Within HSE06 on r2SCAN geometries, an H atom (neighbours Ga at 1.62 Å (which has 3 O), In at 2.11 Å (5 O); nearest O at 2.73 and 2.77 Å) at an O vacancy holding two H (charge +2; as one H on metal and a hydroxyl; the missing O was bonded to 3 In and 1 Ga; nearest metals Ga at 1.9 Å, In at 2.3 Å, In at 2.4 Å, In at 2.6 Å and In at 3.5 Å) in amorphous InGaZnO4 of low density (5.53 g/cm³) (remark: such values missed their lab check, which had only other elements; a learned potential made the glass; includes a lasting rearrangement of the glass) is found to have a C_Q(²H) of 0.067 MHz and a quadrupolar asymmetry parameter ηQ of 0.24.